{"formula": "monoclinic Mg2ZrIr3", "sg": "P2/m, #10", "case": "Ti_Zr, 1-in-8 replacement", "xc": "r2SCAN", "substitution energy [eV]": 0.03}
{"formula": "Ta3NbP4", "sg": "Pmm2", "case": "neutral P vacancy (site 2 of 4), 32-atom cell, from the pure elements", "xc": "HSE06", "remark": "doubtful: it includes the strain energy of another functional's geometry", "formation energy [eV]": 4.65}
{"formula": "CsNa2H3", "sg": "Immm", "xc": "r2SCAN", "remark": "doubtful", "CBM effective mass [m₀]": 0.52}
{"formula": "rhombohedral KCd4As3", "sg": "R-3m, #166", "xc": "OFR2", "N(E) within ~0.4 eV of E_F [states/eV per atom]": 0.078}
{"formula": "monoclinic Pd3NiGe4", "sg": "Pm, #6", "case": "Sn_Ge (next to 2 Ge, 2 Ni and 4 Pd), 1-in-16 replacement", "xc": "HSE06", "N(E) within ~0.4 eV of E_F [states/eV per atom]": 0.236}
{"formula": "rhombohedral RbLaSe2(11-20) surface", "sg": "R-3m, #166", "case": "4.4 Å slab", "xc": "r2SCAN", "valence band maximum below the vacuum level [eV]": 4.97}
{"formula": "tetragonal In2AlPAs2", "sg": "I-4m2, #119", "xc": "TPSS", "computed E_g^dir [eV]": 0.806}
{"formula": "La2Rh4ZnGe3", "sg": "P-4m2", "case": "neutral Rh-on-Ge antisite (5-fold site), 30-atom cell", "xc": "HSE06", "N(E) within ~0.4 eV of E_F [states/eV per atom]": 0.444}
{"formula": "tetragonal TaIr4Al5(110) surface", "sg": "P4/mmm, #123", "case": "8.3 Å slab", "xc": "r2SCAN+SOC", "computed energy gap [eV]": 0.00}
{"formula": "cubic WPt12", "sg": "Im-3, #204", "case": "C_i⁰, tungsten-rich, 26 atoms/cell", "xc": "SevenNet-l3i5 (machine-learned potential)", "formation energy [eV]": 1.97}
{"formula": "hexagonal Y3MnAl3Si2", "sg": "P-62m, #189", "xc": "PBEsol", "remark": "not the ground state", "lattice constant a [Å]": 6.825, "unit-cell edge length c [Å]": 4.170, "density [g/cm^3]": 4.529, "⟨d_NN⟩ [Å]": 2.705, "minimum interatomic distance [Å]": 2.630}
{"formula": "tetragonal AmOCl", "sg": "P4/nmm, #129", "xc": "r2SCAN", "remark": "doubtful", "N(E) within ~0.4 eV of E_F [states/eV per atom]": 0.823, "spin polarisation of the electronic states near the Fermi level [%]": 100}
{"formula": "rock-salt YN", "sg": "Fm-3m", "case": "Ca substituting for Y, 1 in 16", "xc": "r2SCAN", "lattice constant a [Å]": 4.900, "mean dopant–neighbour distance over the 6 closest atoms [Å]": 2.514, "volume change per atom [%]": 0.221}
{"formula": "12H-CdI2", "sg": "P-3m1", "case": "sheet, 2 layers", "xc": "r2SCAN+D3(BJ)", "electron affinity [eV]": 3.83}
{"formula": "monoclinic Y3Sc2InN6", "sg": "P2/m, #10", "case": "C_N (next to 2 Sc and 4 Y), 1-in-12 replacement", "xc": "LDA", "computed ε(lowest unoccupied) − ε(highest occupied) [eV]": 0.000}
{"formula": "monoclinic AgScO2", "sg": "C2/m, #12", "xc": "HSE06", "strong-absorption onset (α = 10 μm⁻¹) [eV]": 4.230, "reflectance R at λ = 589 nm [%]": 15.02, "refractive index n (λ = 589 nm)": 2.266, "extinction coefficient κ (λ = 589 nm)": 0.000, "refractive index n (λ = 193 nm)": 2.054, "extinction coefficient κ (λ = 193 nm)": 1.048}
{"formula": "Zr2N2Se", "sg": "P63/mmc", "xc": "PBEsol", "enthalpy of formation [eV/atom]": -1.75}
{"formula": "hexagonal VPt3", "sg": "P63/mmc, #194", "case": "Ag_Pt, 1-in-18 replacement", "xc": "r2SCAN", "lattice constant a [Å]": 5.514, "unit-cell edge length c [Å]": 4.502, "mean dopant–neighbour distance over the 12 closest atoms [Å]": 2.781, "volume change per atom [%]": 0.586}
{"formula": "orthorhombic CaRhIn4", "sg": "Pmma, #51", "xc": "r2SCAN+rVV10+SOC", "N(E) within ~0.4 eV of E_F [states/eV per atom]": 0.255}
{"formula": "triclinic Sb2S3", "sg": "P-1, #2", "case": "free-standing 2D crystal, 1-layer", "xc": "HSE06+D3", "electron affinity [eV]": 2.93}
{"formula": "tetragonal Sc2S", "sg": "P4/nmm, #129", "case": "O_i⁰, 24 atoms per supercell", "xc": "TASK", "N(E) within ~0.4 eV of E_F [states/eV per atom]": 0.644}
{"formula": "Cu2ZnCdGa2S6", "sg": "P1", "xc": "HSE06", "volume [Å³ per atom]": 20.1}
{"formula": "triclinic Ba2CaB2Se3S3", "sg": "P1, #1", "xc": "PBEsol", "volume [Å³ per atom]": 24.9}
{"formula": "tetragonal ordered Hf0.5Ti1.5P(100) surface", "sg": "I4mm, #107", "case": "3.6 Å slab", "xc": "r2SCAN", "N(E) within ~0.2 eV of E_F [states/eV per atom]": 1.153}
{"formula": "trigonal CsTlZn2Sb2", "sg": "P-3m1, #164", "case": "Va_Zn⁰, 24 atoms per supercell", "xc": "vdW-DF-C09", "computed ε(lowest unoccupied) − ε(highest occupied) [eV]": 0.000}
{"formula": "In4GaTe3Se2", "sg": "R3m", "xc": "PET-MAD-S 1.6 (machine-learned potential)", "second-order elastic constant C44 [GPa]": 19.24, "isotropic Poisson ratio (VRH)": 0.301, "longitudinal wave speed c_L in a polycrystal [km s⁻¹]": 3.110, "speed of sound (shear waves, polycrystal) [km s⁻¹]": 1.659, "θ_D^el [K]": 183.0}
{"formula": "tetragonal HfRuGa5", "sg": "P4/mmm, #123", "case": "Sc_Hf, 1-in-4 replacement", "xc": "HSE06", "N(E) within ~0.4 eV of E_F [states/eV per atom]": 0.271}
{"formula": "In6GaSb7", "sg": "P1", "xc": "r2SCAN", "lattice constant a [Å]": 4.597, "unit-cell edge length b [Å]": 10.27, "unit-cell edge length c [Å]": 11.25}
{"formula": "orthorhombic MgCu2O3", "sg": "Pmmn, #59", "case": "Cr_Cu, 1-in-16 replacement", "xc": "r2SCAN+rVV10", "remark": "doubtful", "N(E) within ~0.4 eV of E_F [states/eV per atom]": 0.258, "net spin magnetic moment per cell [Bohr magnetons]": 0.074}
{"formula": "tetragonal ZrAu", "sg": "P4/mmm, #123", "case": "Pt_Au, 1-in-16 replacement", "xc": "r2SCAN+SOC", "N(E) within ~0.4 eV of E_F [states/eV per atom]": 0.962}
{"formula": "ZrTiAs2Se2", "sg": "Imm2", "xc": "PBEsol+DMFT", "largest long-lived d-shell local moment in the paramagnetic state [Bohr magnetons]": 0.000, "largest unscreened (instantaneous) d-shell local moment [Bohr magnetons]": 1.562, "quasiparticle mass renormalization": 1.051}
{"formula": "tetragonal TaWN", "sg": "P4/nmm, #129", "xc": "r2SCAN", "volume [Å³ per atom]": 12.4}